Calculated properties

r2SCAN ΔSCF gives an N atom (bonded to 6 Ti at 2.09 to 2.24 Å; 2.9 Å from the defect's centre; 4.4 Å into the electrode from the electrode's other outer plane) at O on N's site (4.4 Å into the electrode from the electrode's outer plane) in a stack of (010)-oriented monoclinic HfO2 between two (001)-oriented TiN electrodes with O added at an areal density of 7.5 nm⁻² (remark: atoms' shifts narrowly missed their lab check; one small model of the interface) a N 1s core-electron binding energy (CEBE) from the Fermi level, with one-line calibration to experiment of 396.93 eV and a N 1s core-electron binding energy (CEBE) minus its mean inside the electrode without the defect of -0.13 eV.

rev-vdW-DF2 predicts that AlH2Cl* dissociation to AlHCl* + H* on the (110) face of Al-terminated D0₂₃ (ZrAl3-type) ZrAl3 (remark: this method puts whole depositions too far uphill) has a surface reaction energy ΔE, each adsorbate in its own cell of 0.18 eV.

r2SCAN+rVV10 gives layered hexagonal phase of AlN containing calcium at 12.5% and tin at 12.5% of the cation sites, constrained to stay flat (fully relaxed Al36Ca6Sn6N48 supercell, one special quasi-random structure) an average volume per cation of 22.10 Å³ and a ratio of lattice constants c/a of 1.278.

ωB97M-V/SMD//B3LYP-D4 predicts that the aqueous cleavage of the Si-Ge bond of Si(GeH3)2(OH)-GeH3 (a cluster model of SiGe) by OH⁻ with N(CH3)4⁺ (3 further explicit waters, etchant at 1 mol/L, its parts already together, associative path) (remark: this method missed its lab check) has a reactant-complex free energy at 25 °C, referenced to the free reactants of -22.1 kJ/mol, a Gibbs free energy change at 25 °C from the separated reactants to transition state 1 (Si-O bond-forming step) of 33.9 kJ/mol, a Gibbs free energy of the first intermediate (adduct) relative to the separated reactants at 25 °C of -0.2 kJ/mol, a ΔG of the second intermediate vs. separated reactants (bond broken, new group bound to the center, 25 °C) of -31.4 kJ/mol, a free energy of the third activated complex (H transfer) relative to the sum of the individual reactant free energies at 25 °C of -14.5 kJ/mol and a G_rel of the product complex (25 °C, reference: infinitely separated reactants) of -91.8 kJ/mol.

RPBE gives cubic BAs (boron arsenide) [F-43m] (shear plane (111), shear direction [1-10], remaining stresses zero) (remark: not checked against measurements) a γ_eng at τ_peak of 28 %.

r2SCAN gives an interstitial S atom (S_i) in cubic TiC (titanium carbide) [Fm-3m] (another low-energy configuration, substitutional S on the C sublattice with the ejected C left off-lattice, S with 6 Ti and 3 C neighbors and 0.03 Å from the closest C site of the perfect crystal) a nearest S–Ti separation of 2.33 Å and a nearest S–C separation of 2.96 Å.

r2SCAN gives a substitutional K impurity at the Ga site (K_Ga) in GaN (gallium nitride) (spin magnetic moments of 2 and 1 μB in charge states 0 and -1, respectively) (remark: the spin is unsure; the carrier moves to other atoms on the way, and a lower barrier may exist; such barriers missed their lab check, and real ones can be far lower) a classical barrier for electron capture at charge state 0 (configuration-coordinate diagram) of 2.43 eV and an E_b (Marcus), electron capture, q = 0 of 1.30 eV.

rev-vdW-DF2 gives Al(hfac)(CH3) adsorbed on Rh(100) (hfac: hexafluoroacetylacetonate) a longest C-C bond length in the adsorbate of 1.53 Å and a max. C-F bond length (adsorbate) of 1.36 Å.